First-principles data

Within PBE0-D3(BJ)//ωB97X-D3(BJ), the gas-phase dissociative electron attachment e⁻ + MoCpMe(CO)3 → MoCp(CO)3⁻ + CH3 (remark: not checked against measurements) is found to have an Eth (thermochemical, 0 K) of -0.63 eV.

the gas-phase dissociative electron attachment e⁻ + W(CO)2(NH3) → W(CO)(NH3)⁻ + CO was studied in r2SCAN-D4//ωB97X-D3(BJ) (remark: not checked against measurements), where its Eth (thermochemical, 0 K) equals 1.95 eV.

Within PBE0-D3(BJ)//ωB97X-D3(BJ), the gas-phase dissociative ionization e⁻ + YCl2(NEtMe) → YCl(NEtMe) + Cl⁺ + 2 e⁻ (remark: not checked against measurements) is found to have an Eth (thermochemical, 0 K) of 18.27 eV.

the gas-phase dissociative electron attachment e⁻ + LaHEt2 → LaHEt + C2H5⁻ was studied in r2SCAN-D4//ωB97X-D3(BJ) (remark: not checked against measurements), where its Eth (thermochemical, 0 K) equals 2.90 eV.

Within ωB97M-V//ωB97X-D3(BJ), the reaction InCl3(AsH3)(g) + e⁻ → InCl3⁻(g) + AsH3⁺(g) + e⁻ (remark: not checked against measurements) is found to have an Eth (thermochemical, 0 K) of 7.85 eV.

the gas-phase electron-impact dissociative ionization HfCl + e⁻ → Cl⁺ + Hf + 2e⁻ was studied in r2SCAN-D4//ωB97X-D3(BJ) (remark: not checked against measurements; an atom's spin-orbit lowering may be too small), where its Eth (thermochemical, 0 K) equals 18.14 eV.

Within r2SCAN-D4//ωB97X-D3(BJ), the gas-phase dissociative ionization e⁻ + Hf(O)H2 → HfH2⁺ + O + 2 e⁻ (remark: not checked against measurements) is found to have an Eth (thermochemical, 0 K) of 15.09 eV.

the gas-phase ion-pair formation e⁻ + AlF(NH2)2 → AlF(NH2)⁺ + NH2⁻ + e⁻ was studied in r2SCAN-D4//ωB97X-D3(BJ) (remark: not checked against measurements), where its Eth (thermochemical, 0 K) equals 11.54 eV.